DFT results

tetragonal Ba2TaTiO6 (barium tantalum titanium oxide) (No. 123) was studied in optB88-vdW, where its density of states within about 0.2 eV of the Fermi level equals 0.227 states/eV per atom.

Within LDA, rhombohedral Pb2Si3C3Sn2 (No. 160) (external pressure of 12 GPa) is found to have a density of states within about 0.2 eV of the Fermi level of 0.279 states/eV per atom.

Within r²SCAN, monoclinic TiNiGeSi (No. 6) ((001) in-plane biaxial strain of +1.6%) is found to have a density of states within about 0.2 eV of the Fermi level of 0.567 states/eV per atom.

Within LAK, orthorhombic BSi2N (No. 25) is found to have a density of states within about 0.2 eV of the Fermi level of 0.151 states/eV per atom and a mean Fermi velocity of 9.019 10⁵ m/s.

Within GGA-PBEsol, orthorhombic VHfTa2Ge2 (vanadium hafnium tantalum germanide) (No. 38) (external pressure of 6 GPa) is found to have a density of states within about 0.2 eV of the Fermi level of 0.712 states/eV per atom.

Within GGA-PBEsol, orthorhombic Fe-Co-Pt compound Fe3Co3Pt2 (No. 47) is found to have a density of states within about 0.2 eV of the Fermi level of 0.983 states/eV per atom, a spin polarisation near the Fermi level of -55.67 % and a largest spin moment on one atom of 2.785 μB.

Within r²SCAN+rVV10, hexagonal NbMoN2 (niobium molybdenum nitride) (No. 187) (external pressure of 7.5 GPa) is found to have a density of states within about 0.2 eV of the Fermi level of 0.421 states/eV per atom and a mean Fermi velocity of 5.099 10⁵ m/s.

orthorhombic ordered Zr0.5Ti0.5Si (No. 31) (uniaxially strained by +1.5% along [100]) was studied in GGA-PBE, where its density of states within about 0.2 eV of the Fermi level equals 0.301 states/eV per atom, its energy relative to the unstrained cell equals 2.054 meV/atom and its uniaxial stress, positive in tension equals 2.795 GPa.

B2 cobalt aluminide (No. 221) (+1% biaxial strain parallel to (110), zero out-of-plane strain) was studied in r²SCAN, where its density of states within about 0.2 eV of the Fermi level equals 0.374 states/eV per atom, its mean Fermi velocity equals 3.156 10⁵ m/s, its energy relative to the unstrained cell equals 3.375 meV/atom and its mean in-plane stress, positive in tension equals 4.701 GPa.

Within GGA-PBE, orthorhombic Pd-Mg compound PdMg4 (No. 68) is found to have a density of states within about 0.2 eV of the Fermi level of 0.415 states/eV per atom.

Within SCAN, delta-tungsten mononitride (No. 187) ((11-20) in-plane biaxial strain of -1%) is found to have a density of states within about 0.2 eV of the Fermi level of 0.465 states/eV per atom, a mean Fermi velocity of 7.612 10⁵ m/s, an energy relative to the unstrained cell of 5.408 meV/atom and a mean in-plane stress, positive in tension of -8.464 GPa.

Within GGA-PBEsol, β-tin Si (I41/amd) is found to have a density of states within about 0.2 eV of the Fermi level of 0.357 states/eV per atom and a mean Fermi velocity of 12.56 10⁵ m/s.

Within GGA-PBEsol, WC-type NbN (P-6m2) (-4.5% biaxial strain in the (0001) plane) is found to have a density of states within about 0.2 eV of the Fermi level of 0.095 states/eV per atom, an energy relative to the unstrained cell of 115.7 meV/atom and a mean in-plane stress, positive in tension of -41.20 GPa.

A two-dimensional structure of AgGaSeTe (with the lattice vectors of InGaSeTe) was studied in rSCAN, where its density of states within about 0.2 eV of the Fermi level equals 0.632 states/eV per atom.

B20 RhSn was studied in r²SCAN (remark: doubtful), where its density of states within about 0.2 eV of the Fermi level equals 0.229 states/eV per atom.

Within GGA-PBEsol, tetragonal Mn-Pd compound MnPd4 (No. 139) is found to have a density of states within about 0.2 eV of the Fermi level of 1.178 states/eV per atom, a spin polarisation near the Fermi level of 21.01 % and a largest spin moment on one atom of 3.733 μB.

Within LDA, BaTaO3 (Pm-3m) (+2% biaxial strain in the (111) plane, other dimensions held) is found to have a density of states within about 0.2 eV of the Fermi level of 0.232 states/eV per atom, an energy relative to the unstrained cell of 14.22 meV/atom and a mean in-plane stress, positive in tension of 8.593 GPa.

Within r²SCAN+SOC, α-tungsten diphosphide (strained +4.5% in shear between [010] and [001]) is found to have a density of states within about 0.2 eV of the Fermi level of 0.244 states/eV per atom.

Within r²SCAN, tetragonal TiTaC2 (titanium tantalum carbide) (No. 123) (uniaxially strained by +2% along [100]) is found to have a density of states within about 0.2 eV of the Fermi level of 0.286 states/eV per atom, a mean Fermi velocity of 7.219 10⁵ m/s, an energy relative to the unstrained cell of 6.794 meV/atom and a uniaxial stress, positive in tension of 10.01 GPa.

cubic Si4Ge3C (No. 215) was studied in SCAN, where its density of states within about 0.2 eV of the Fermi level equals 0.039 states/eV per atom.

monoclinic Ru-Pt-Ni compound Ru2PtNi (No. 10) was studied in r²SCAN, where its density of states within about 0.2 eV of the Fermi level equals 1.446 states/eV per atom and its mean Fermi velocity equals 3.177 10⁵ m/s.

tetragonal TiNbN2 (titanium niobium nitride) (No. 123) was studied in WC, where its density of states within about 0.2 eV of the Fermi level equals 0.464 states/eV per atom.

Within LDA, Ge3Si2C (I-4m2) (remark: doubtful) is found to have a density of states within about 0.2 eV of the Fermi level of 0.051 states/eV per atom.

cubic La3InSi (lanthanum indium silicide) (No. 221) was studied in GGA-PBE, where its density of states within about 0.2 eV of the Fermi level equals 1.120 states/eV per atom, its shear modulus (Hill average) equals 20.94 GPa, its Young's modulus (Hill average) equals 52.89 GPa, its elastic constant C11 equals 90.62 GPa, its elastic constant C12 equals 10.52 GPa and its elastic constant C44 equals 13.14 GPa.